rhombohedral Mg₂Zn₃SSe₄ in No. 160 / HSE06 / calculated lowest direct bandgap: 2.743 eV
CaGa2S4 in I422 / HSE06 / calculated lowest direct bandgap: 3.998 eV [experimental value: CaGa2S4 (orthorhombic, Fddd): band gap = 4.2 eV]
CsCuSe in P63/mmc, on the lattice of TlCuSe / QSGW / calculated lowest direct bandgap: 3.069 eV
rhombohedral ordered Cs₁.₅Li₁.₅As in No. 166 / rMGGAC / calculated lowest direct bandgap: 2.325 eV
monoclinic Ag₄Hg₂Sn₂SeS₃Te₄ in No. 8, pressurized to 2 GPa / HSE06 / calculated lowest direct bandgap: 0.797 eV
Ga5Al3Se5S3 in P3m1 / PBE0 / calculated lowest direct bandgap: 3.030 eV
Rb2NiH4 in I4/mmm / r2SCAN / calculated lowest direct bandgap: 1.628 eV
orthorhombic elemental chlorine in No. 64 / HSE06+D3 / calculated lowest direct bandgap: 4.379 eV
orthorhombic AlBiTe in No. 62 / evGW0@PBEsol / calculated lowest direct bandgap: 1.630 eV / median of the optical transition energies: 3.879 eV
trigonal Sn₃Ge₂Si₇ in No. 156, +2% biaxial strain parallel to (11-20) / HISS+SOC / calculated lowest direct bandgap: 0.722 eV
tetragonal ordered MgSe₀.₈Te₀.₂ in No. 87 / GW (G0W0 from r²SCAN) / calculated lowest direct bandgap: 3.050 eV
tetragonal RbCdCl₂Br in No. 123, uniaxial strain ε = +2% along [001] / r²SCAN0 / calculated lowest direct bandgap: 4.421 eV / strain energy: 1.574 meV atom⁻¹ / σ (uniaxial, tension positive): 0.935 GPa
BSe in R-3m, at 3 GPa / LDA / calculated lowest direct bandgap: 2.945 eV
orthorhombic TiSn₃O₈ in No. 71 / LDA / calculated lowest direct bandgap: 1.746 eV
C in Fd-3m / r2SCAN / calculated lowest direct bandgap: 5.843 eV [experimental value: smallest direct gap = 7.4 eV (diamond, single crystal, 300 K, type IIa, optical)]
tetragonal Li₃TaSe₄ in No. 121 / HSE06 / calculated lowest direct bandgap: 3.410 eV / directionally averaged hole effective mass (harmonic mean): 1.304 mₑ